{"formula": "GaSF", "sg": "P3m1, No. 156", "case": "nanosheet, 1 ML", "xc": "HSE06+D3(BJ)", "calculated smallest direct gap [eV]": 4.785}
{"formula": "intermetallic MgZrRhIn", "sg": "F-43m, No. 216", "case": "neutral Mg antisite on the Zr site (MgZr), supercell of 32 atoms", "xc": "AM05", "remark": "doubtful: the moment doesn't fit the electron count, so bands are partly filled on this k-mesh", "calculated widest gap near the Fermi level [eV]": 0.355, "calculated gap between filled and empty levels [eV]": 0.000}
{"formula": "intermetallic PdGa3", "sg": "Cmcm, No. 63", "case": "(100) facet, 6.8 Å thick layer", "xc": "HSE06", "calculated band gap [eV]": 0.00}
{"formula": "RbScO2", "sg": "I-42d", "xc": "PBEsol", "mean electron effective mass [electron masses]": 0.45}
{"formula": "palladium selenide PdSe2", "case": "(11-20)-cut slab, ~8 Å thick", "xc": "r2SCAN", "work function [eV]": 4.83}
{"formula": "strontium oxide SrO3", "sg": "Aea2, No. 41", "case": "(100) facet, 14.7 Å thick layer", "xc": "mBEEF", "remark": "doubtful: it includes the strain energy of another functional's geometry", "surface energy [J/m²]": 0.53}
{"formula": "intermetallic CaTi2Ir3", "sg": "P4/mmm, No. 123", "xc": "PBEsol", "lowest optical phonon at the zone centre (negative if imaginary) [cm⁻¹]": 64.55}
{"formula": "intermetallic Pd2Cu2Sn", "sg": "C2/m, No. 12", "xc": "SOGGA", "density of states within about 0.4 eV of the Fermi level [states/eV per atom]": 0.407}
{"formula": "magnesium cadmium mercury telluride Mg2Cd2HgTe5", "sg": "Cm, No. 8", "xc": "r2SCAN", "calculated widest gap near the Fermi level [eV]": 1.452, "calculated gap between filled and empty levels [eV]": 1.452}
{"formula": "intermetallic TiMo3", "case": "(010)-cut slab, ~9 Å slab cut parallel to the {110} planes of the cubic parent structure", "xc": "PBEsol", "density of states within about 0.2 eV of the Fermi level [states/eV per atom]": 1.007}
{"formula": "NaKGe2As2", "case": "(11-20)-cut slab, thickness ~8 Å, Ag replacing the outermost Na atoms", "xc": "r2SCAN", "remark": "doubtful: the cells may differ in a second way, such as a distortion that only some of them made, so their differences needn't come from the stated change", "electron affinity [eV]": 2.74}
{"formula": "magnesium germanide Mg2Ge", "sg": "P31m, No. 157", "case": "substitutional Li on the Mg site (LiMg) (4-fold site), 1 out of 18", "xc": "r2SCAN", "density of states within about 0.4 eV of the Fermi level [states/eV per atom]": 0.205}